Simulation summary

Calculations on the recoil ejection of HfCl2 from the surface of amorphous HfO2 with 6.7 OH per nm², then modified (added HCl: 5.0 per nm²) (kick along the outward normal to the group HfCl2 as a whole, which has 4 Hf-O and 1 Hf-Cl bonds to the surface and whose Hf lies 1.85 Å below the highest atom, 1.19 nm² cell at 0 K, one trajectory after a recoil of 7.127 eV, the departing fragment being the kicked atoms with any ligands that hung on them, less any that have broken away) with r2SCAN molecular dynamics (remark: may be off, as the trajectory didn't conserve energy well; a learned potential made the glass) yield a force pulling the departing fragment back (at 391.3 fs) of -0.11 eV/Å, a force pulling the departing fragment back (at 488.8 fs) of -0.09 eV/Å and a force pulling the departing fragment back (at 581.8 fs) of -0.11 eV/Å.